r2SCAN predicts that an O atom (bonded to 2 In, 1 Ga and 1 Zn; 3.48 Å from the defect) at an O vacancy holding one H (charge +1; as H on metal; the missing O was bonded to 3 In and 1 Ga; nearest metals Ga at 1.9 Å, In at 2.3 Å, In at 2.4 Å, In at 2.5 Å and In at 3.0 Å) in amorphous InGaZnO4 of low density (5.53 g/cm³) (remark: not checked against measurements; a learned potential made the glass; without the cell's charged background, about 0.2 eV higher per unit of positive charge; with the core hole its sign may differ) has an initial-state O 1s binding-energy shift (relative to its element's mean in the defect-free film) of 0.29 eV and an initial-state O 1s binding-energy shift (relative to the same atom without the defect) of -0.04 eV.